## Zr10NiSnSb4 (I422)
r2SCAN meta-GGA results
electric field gradient (EFG) Vzz at antimony nuclei: 11.8 ×10²¹ V/m²
Sb-site field-gradient asymmetry parameter: 0.91
size of the Sb NMR quadrupolar coupling CQ: 155 MHz
Sb NQR frequency ν_NQR (highest line): 41.6 MHz

## monoclinic BGe2Ir2Sr2 (C2/m)
r2SCAN meta-GGA results
average Bader volume per Sr atom: 18.9 Å3
average Bader volume per Ir atom: 25.9 Å3
average Bader volume per Ge atom: 23.1 Å3
average Bader volume per B atom: 11.0 Å3

## Cs2Pd2UTe4 (C2/m)
r²SCAN+rVV10 results
electric field gradient (EFG) Vzz at cesium nuclei: -7.98 ×10²¹ V/m²
Cs-site field-gradient asymmetry parameter: 0.09
size of the Cs NMR quadrupolar coupling CQ: 0.662 MHz
Cs NQR frequency ν_NQR (highest line): 0.142 MHz
electric field gradient (EFG) Vzz at palladium nuclei: 6.24 ×10²¹ V/m²
Pd-site field-gradient asymmetry parameter: 0.87

## hexagonal AlTi5 (P-62m)
r2SCAN meta-GGA results
real part of the relative permittivity at 633 nm: -2.6
optical dielectric constant (imaginary part, 633 nm): 23

## cubic AgAlLaMg (F-43m)
r2SCAN meta-GGA results
La 5d projected DOS at the Fermi level (states/eV per La atom): 0.68
La 4f projected DOS at the Fermi level (states/eV per La atom): 0.090
Ag 4d projected DOS at the Fermi level (states/eV per Ag atom): 0.049
Al 3p projected DOS at the Fermi level (states/eV per Al atom): 0.49

## monoclinic O4Rb4Ru (C2/m)
HSE06 hybrid DFT results
computed direct gap Eg^dir: 2.12 eV

## CaEuH2Cl2 (P4mm)
r2SCAN meta-GGA results
cell volume per atom: 18 Å3/atom

## orthorhombic Fe2P12W (Pbcn)
HSE06 hybrid DFT results
computed energy band gap: 0.4 eV

## orthorhombic AsCuS2 (Pnma)
r²SCAN+rVV10 results
electric field gradient (EFG) Vzz at copper nuclei: -1.33 ×10²¹ V/m²
Cu-site field-gradient asymmetry parameter: 0.83
size of the Cu NMR quadrupolar coupling CQ: 7.07 MHz
Cu NQR frequency ν_NQR (highest line): 3.92 MHz
electric field gradient (EFG) Vzz at arsenic nuclei: -18.7 ×10²¹ V/m²
As-site field-gradient asymmetry parameter: 0.00

## La5B2N6 (C2/m)
r2SCAN meta-GGA results
CIELAB lightness: 55
CIELAB a*: -1
colour coordinate b*: -3
CIELAB chroma C*: 3

## α-CuMoO4 (P-1)
r2SCAN meta-GGA results
opposite-spin valence band edge below the VBM: 0.25 eV
opposite-spin conduction band edge above the CBM: 0.17 eV

## monoclinic Al2Hf3Zn4 (C2/m)
r2SCAN meta-GGA results
real part of the relative permittivity at 633 nm: 3.3
optical dielectric constant (imaginary part, 633 nm): 18

## triclinic Cl8Li2PbRu (P-1)
r²SCAN+rVV10 results
electric field gradient (EFG) Vzz at lithium nuclei: 0.074 ×10²¹ V/m²
Li-site field-gradient asymmetry parameter: 0.87
size of the Li NMR quadrupolar coupling CQ: 0.071 MHz
Li NQR frequency ν_NQR (highest line): 0.040 MHz
electric field gradient (EFG) Vzz at lead nuclei: 25.0 ×10²¹ V/m²
Pb-site field-gradient asymmetry parameter: 0.50

## monoclinic Mg2O8Ti3 (C2/m)
r2SCAN meta-GGA results
44 component of the elastic stiffness tensor in Voigt notation: 84.2 GPa
55 component of the elastic stiffness tensor in Voigt notation: 56.7 GPa
66 component of the elastic stiffness tensor in Voigt notation: 17.9 GPa
15 component of the elastic stiffness tensor in Voigt notation: 26.9 GPa
25 component of the elastic stiffness tensor in Voigt notation: -7.3 GPa
35 component of the elastic stiffness tensor in Voigt notation: -64.9 GPa

## triclinic CuC10O2N2H8S2 (P-1)
r²SCAN+rVV10 results
11 component of the elastic stiffness tensor in Voigt notation: 16.7 GPa
12 component of the elastic stiffness tensor in Voigt notation: 8.7 GPa
13 component of the elastic stiffness tensor in Voigt notation: 12.1 GPa
22 component of the elastic stiffness tensor in Voigt notation: 30.6 GPa
23 component of the elastic stiffness tensor in Voigt notation: 10.1 GPa
33 component of the elastic stiffness tensor in Voigt notation: 23.6 GPa

## orthorhombic Br2IRu (Amm2)
r²SCAN+rVV10 results
Ru–Br nearest-neighbor distance: 2.48 angstrom
Ru–I nearest-neighbor distance: 2.62 angstrom